Compound; Space group; System; Theory; Remark; Result
amorphous oxide with a metal composition of In:Ga:Zn = 1:3:6; -; "Zn atom (bonded to 4 O; 3.34 Å from the defect) at an O vacancy with one H 3.6 Å away (charge -1; as H on metal; the missing O was bonded to 4 Zn; the metals nearest to the vacant site are Zn at 1.6 Å, In at 1.6 Å, Zn at 1.9 Å, Zn at 3.3 Å and Zn at 3.5 Å)"; HSE06 on r2SCAN geometries; "such values missed their lab check; a learned potential made the glass; metals trap two of the electrons, and in HSE06 such forms are almost never as stable as charge +1"; quadrupole coupling C_Q of ⁶⁷Zn 29.0 MHz
bixbyite In2O3; Ia-3; Mo on In's site next to N on O's site, charge +1, spin 1/2, on the In site with 6 O at a mean 2.19 Å, about C1 symmetry, nucleus: Mo with 1 N at 1.76 Å and 5 O at 1.99 to 2.21 Å, part of the defect and with the most spin; DD-PBE0 on HSE06 geometries; not checked against measurements; quadrupole coupling eQVzz/h of ⁹⁵Mo -2.65 MHz